Computed values

Formula; Symmetry; System; Functional; Ionization potential (IP) [eV]; experiment
(110)-oriented antiperovskite Ca3BiN surface; -; terminated by half a plane of Ca over CaBiN, from the bulk band edges; r2SCAN; 1.8; -
(110)-oriented Bi2GeO5 surface; Cmc2_1, #36; terminated by Bi over O and O, from the bulk band edges; r2SCAN; 5.2; -
(110)-oriented Ag2InGaS4 surface; I-4, #82; terminated by S over AgIn, from the bulk band edges; HSE06; 6.4; -
Zn4P6N12Te; I-43m; (110) surface, ending in half a plane of P over 2 N, from the bulk band edges; HSE06; 7.5; -
(001)-oriented CaMgGe2O6 surface; C2/c, #15; terminated by O over O, O and Ge, from the bulk band edges; HSE06; 7.2; -
(010)-oriented Ba3Mo2O2(PO4)4 surface; P-1, #2; terminated by O over O and Ba2O2, from the bulk band edges; r²SCAN+U; 5.5; -
(11-20)-oriented tellurium surface; R-3, #148; terminated by Te over Te and Te, from the bulk band edges; r²SCAN+rVV10; 4.7; Te (P3121): ionisation energy 4.9 eV (photoemission threshold)
Sr3Cu2O5; Immm; (112) surface, ending in Cu over O, from the bulk band edges; r2SCAN; 4.8; -
(101)-oriented C10H12CdN4O4 surface; P-1, #2; terminated by H over H (out of CH), CN, C, C2ON2H3 (out of C2O2N2H4) and C, from the bulk band edges; HSE06; 7.1; -
PF5; I4/m; (110) surface, ending in F over F and PF, from the bulk band edges; r²SCAN+rVV10; 10.6; -
(031)-oriented AuV2S4 surface; Imm2, #44; terminated by S over Au, S and V, from the bulk band edges; r2SCAN; 5.7; -
(0001)-oriented apatite-type Ba10(PO4)6S surface; -; terminated by Ba over 3 O, from the bulk band edges; r2SCAN; 3.8; -
(11-1)-oriented Cs2In2(Te4O10)(TeO3)2 surface; P-1, #2; terminated by O over O (out of CsO2), CsO (out of CsO2) and Te, from the bulk band edges; HSE06; 6.7; -
(010)-oriented GeSiS3 surface; P2_1/c, #14; terminated by S over Ge, from the bulk band edges; r²SCAN+rVV10; 6.4; -
potassium tetrafluorocuprate(II); Cmce, #64; (110) facet, terminated by F over KF, from the bulk band edges; r2SCAN; 5.4; -
(100)-oriented YWB4 surface; Pbam, #55; terminated by B (out of YWB) over B, YW (out of YWB), B, B, B, B, YWB, B, B, YWB and B, from the bulk band edges; HSE06; 4.5; -
(121)-oriented Sr3MgGe2 surface; Ibam, #72; terminated by Sr over Sr and SrMg, from the bulk band edges; HSE06; 2.5; -
(011)-oriented Ba3Al2P4 surface; Pnma, #62; terminated by Ba over P, from the bulk band edges; r²SCAN+rVV10; 3.0; -
(101)-oriented Sr2Ca2P2O surface; I4/mmm, #139; terminated by Sr over P, from the bulk band edges; HSE06; 2.9; -
(001)-oriented K6Co2O7 surface; P2_1/c, #14; terminated by O over K and CoO, from the bulk band edges; HSE06; 5.1; -
(001)-oriented K3Os(SO2)(CN)4·H2O surface; P-1, #2; terminated by H (out of NH) over H, O, 2 K, 2 N, O, 2 C, N (out of NH) and S, from the bulk band edges; r²SCAN+rVV10; 4.9; -
(100)-oriented spinel manganese gallate surface; -; terminated by half a plane of Mn over 2 O, from the bulk band edges; r²SCAN+U; 5.4; -
(001)-oriented La2CuScTe5 surface; Cmc2_1, #36; terminated by half a plane of La over Te and La, from the bulk band edges; r²SCAN+rVV10; 4.3; -
CaZnFe(AsO4)2(O2); P-1, #2; (010) facet, terminated by Ca (out of CaFe) over O, from the bulk band edges; HSE06; 6.7; -
(110)-oriented V2SiO4 surface; Pnma, #62; terminated by 2 O over SiO, from the bulk band edges; HSE06; 5.3; -
(0001)-oriented AgScP2Se6 surface; P-31c, #163; terminated by 3 Se over P, from the bulk band edges; r²SCAN+rVV10; 5.8; -
(105)-oriented Cu2MgSiS4 surface; I-42m, #121; terminated by Cu over S and Mg, from the bulk band edges; r2SCAN; 5.2; -
(001)-oriented Sr3Al2As4 surface; C2/c, #15; terminated by half a plane of Sr over AlAs, from the bulk band edges; HSE06; 3.8; -
(311)-oriented VRuAs surface; F-43m, #216; terminated by Ru over As, from the bulk band edges; r2SCAN; 4.3; -
(100)-oriented SrCaSn2O6 surface; Pmn2_1, #31; terminated by 2 O over 2 Sn, from the bulk band edges; r2SCAN; 6.5; -
(001)-oriented La5Gd3O12 surface; P1, #1; terminated by LaO2 over La2O, from the bulk band edges; r2SCAN; 4.4; -
(100)-oriented half-Heusler TiRhSb surface; -; terminated by half a plane of Rh over TiSb, from the bulk band edges; r2SCAN; 4.4; -